{"formula": "bare Ir(111) substrate", "case": "ordered monolayer of the carboxylic acid C5H10O2 (R-COOH → RCOO* + ½ H2, R = butyl), 4.49 molecules per nm², 2 per cell", "xc": "BEEF-vdW on rev-vdW-DF2 geometries", "remark": "not checked against measurements; a thicker slab probably binds a little more strongly", "energy of reaction per attached molecule starting from the unfunctionalised substrate and the gas (negative if downhill) [eV]": -0.68}
{"formula": "bare Pt(111) substrate", "case": "ordered monolayer of the alcohol C8H18O (R-OH → RO* + ½ H2, R = octyl), 4.28 molecules per nm², 2 per cell", "xc": "r2SCAN+rVV10 on rev-vdW-DF2 geometries", "remark": "not checked against measurements", "energy of reaction per attached molecule starting from the unfunctionalised substrate and the gas (negative if downhill) [eV]": -0.24, "bare-substrate work function [eV]": 5.84}